DFT results

- Y$_3$Ni$_4$Pb$_4$ (space group No. 71): r2SCAN density of states within about 0.4 eV of the Fermi energy 0.646 states/eV per atom
- NbW2AgAl5 (space group C2), -1% biaxial strain in the (100) plane: MACE-MPA-0 (machine-learned potential) volume per atom 15.8 Å³/atom
- Li$_2$Ga$_2$S$_3$Te (space group No. 5): PBEsol volume per atom 21.8 Å³/atom
- MgPt$_4$Ni$_2$Pd$_2$ (space group No. 44): HSE06 volume per atom 14.6 Å³/atom
- NbRuCo$_4$ (space group No. 216), +1.5% isotropic strain within the (111) plane: PBEsol density of states within about 0.2 eV of the Fermi energy 1.330 states/eV per atom, electron spin polarization in an energy window around E$_F$ -43.65 %, maximum spin magnetic moment on a single atom 1.434 μB, magnetocrystalline anisotropy energy (MAE, easy axis positive) -0.026 meV atom⁻¹, magnetocrystalline anisotropy constant K (K > 0 for an easy axis) -0.349 MJ/m³, μ$_{orb}$ of the most magnetic element 0.067 μB
- HfTiSnS6 (space group R-3), R-3 order with 0% unlike pairs: TM (remark: doubtful: it includes the strain energy of another functional's geometry) energy difference ΔE with respect to the R3 ordered configuration 4.219 meV atom⁻¹
- WSn$_2$PtS$_8$ (space group No. 10): r²SCAN+rVV10 density of states within about 0.4 eV of the Fermi energy 0.222 states/eV per atom
- Mn2FeGa3 (space group P4/mmm): TPSS (remark: doubtful: it includes the strain energy of another functional's geometry) enthalpy of formation -0.19 eV atom⁻¹